DFT results

Mg₄IrRh₃ in R3̄m, #166, neutral Ir_{Mg} defect (next to 3 Ir and 5 Rh), 32-atom host supercell, chemical potentials taken from the elemental phases | PET-OMat-S (machine-learned potential) | ΔE_f 0.35 eV